First-principles data

Compound, Symmetry, System, Functional, Remark, Result
(110)-oriented zircon-type HfSiO4 surface, -, 9.3 Å film, HSE06@PBE, -, CBM depth below vacuum 2.9 eV
beta-Si3N4, P63/m, "O substituting for N (site 2 of 2), 1 in 16", SCAN, "doubtful: the moment doesn't fit the electron count, so bands are partly filled on this k-mesh", M_tot per cell 0.545 Bohr magnetons; largest single-site spin moment (m_max) 0.030 Bohr magnetons
Cd4SnSiO8, "P2/m, no. 10", -, GGA-PBEsol, -, average nearest-neighbor distance around Sn (CN = 6) 2.076 Å; average nearest-neighbor distance around Si (CN = 6) 1.883 Å
TiGeSi, Fdd2, "(110) surface, 10.6 Å film", r2SCAN meta-GGA, -, work function Φ 4.3 eV
W3Mo2N5, Cm, -, GGA-PBEsol, -, DOS within ~0.4 eV of E_F 0.517 states/eV per atom
CdSnCl6, -, "neutral Cl-on-Sn antisite defect in a sheet, 32-atom cell", GGA-PBE, -, calculated maximum bandgap in the neighbourhood of the Fermi energy 1.098 eV; calculated electronic gap between occupied and empty levels 0.137 eV
(010)-oriented VCoSi surface, "Pnma, no. 62", 3.6 Å film, GGA-PBE, -, average nearest-neighbor distance ⟨d_NN⟩ 2.249 Å; film thickness measured between the outermost atomic centers 2.370 Å; minimum nearest-neighbour distance 2.218 Å
As2Te3, -, "S on the As site (3-fold site) in a sheet, 8.33% S", GGA-PBE, -, geometric thickness (center to center of the outermost atoms) 6.271 Å; mean distance between the dopant and its 3 nearest neighbours 2.680 Å; change in the in-plane area per atom 1.199 %
alpha-AgGaO2, -, "neutral O interstitial, 28-atom cell, from the pure elements", MACE-MPA-0 (machine-learned potential), -, formation enthalpy 1.7 eV
NbMoN2, "P-6m2, no. 187", -, PW91, doubtful: it includes the strain energy of another functional's geometry, formation energy -0.8 eV/atom
Pb2ZrTiO6, Amm2, -, DFT-LDA, -, electron effective mass 0.29 m_0
SiGe5N8, "Pm, no. 6", "neutral N vacancy (site 3 of 8), 28-atom cell", HSEsol, doubtful, M_tot per cell 0.001 Bohr magnetons; largest single-site spin moment (m_max) 0.000 Bohr magnetons